Calculated properties

Crystal, Symmetry, Method, Result
Mo3Te5Se, R3, rVV10, elastic constant C33 36.68 GPa; elastic constant C44 11.74 GPa; Poisson's ratio (Hill average) 0.270
Co2Ga3, P-3m1, HISS, elastic constant C33 362.4 GPa; elastic constant C44 56.54 GPa; Poisson's ratio (Hill average) 0.315; longitudinal speed of sound in a polycrystal 5.689 km/s; transverse speed of sound in a polycrystal 2.959 km/s; elastic Debye temperature 419.2 K
Au₂MgYZn₂, P3̄m1, DFT-PBEsol, "elastic constant C33 111.9 GPa; elastic constant C44 26.74 GPa; Drude plasma energy (mean over directions) 5.972 eV; Drude plasma energy (in the basal plane) 6.029 eV; Drude plasma energy (along c) 5.855 eV; resistivity times mean free path, ρλ (mean over directions) 10.85 10⁻¹⁶ Ω m²"
Cs2SeI4, I4/mmm, HISS, elastic constant C33 12.49 GPa; elastic constant C44 4.61 GPa; Poisson's ratio (Hill average) 0.255; longitudinal speed of sound in a polycrystal 1.781 km/s; transverse speed of sound in a polycrystal 1.022 km/s; elastic Debye temperature 90.13 K
HfIr₄TaZn₂, P4/mmm, DFT-PBEsol, elastic constant C33 315.9 GPa; elastic constant C44 127.2 GPa; Poisson's ratio (Hill average) 0.331; longitudinal speed of sound in a polycrystal 4.648 km/s; transverse speed of sound in a polycrystal 2.335 km/s; elastic Debye temperature 316.4 K
Al₃Nb₂Ni, R3̄m, DFT-PBEsol, elastic constant C33 317.3 GPa; elastic constant C44 110.6 GPa; Poisson's ratio (Hill average) 0.226; longitudinal speed of sound in a polycrystal 7.194 km/s; transverse speed of sound in a polycrystal 4.279 km/s; elastic Debye temperature 576.6 K
As₂Li₃Sc, P3̄m1, DFT-PBEsol, elastic constant C33 116.5 GPa; elastic constant C44 51.68 GPa; Poisson's ratio (Hill average) 0.179; longitudinal speed of sound in a polycrystal 5.762 km/s; transverse speed of sound in a polycrystal 3.602 km/s; elastic Debye temperature 473.0 K
WHfSe3Te, P3m1, rVV10, elastic constant C33 54.59 GPa; elastic constant C44 8.92 GPa; Poisson's ratio (Hill average) 0.342